| crystal | symmetry | system | theory | remark | E_vac − E_VBM [eV] | observed |
|---|---|---|---|---|---|---|
| hexagonal zinc telluride(101̄0) slab | P6₃mc, hexagonal | 11.3 Å thick film | GGA-PBE | - | 5.21 | ZnTe (phase not stated): ionisation energy 5.76 eV (photothreshold) |
| SnSiO4 | Pmn21 | (100) surface, 7.5 Å film | GGA-PBE | - | 6.48 | - |
| rhombohedral GST124 (GeSb₂Te₄) | R3m, rhombohedral | two-dimensional (2D) nanosheet, layer number N = 1 | HSE | doubtful | 5.43 | - |
| orthorhombic GeSiO₄(110) slab | C222₁, orthorhombic | 5.0 Å thick film | GGA-PBEsol | - | 8.46 | - |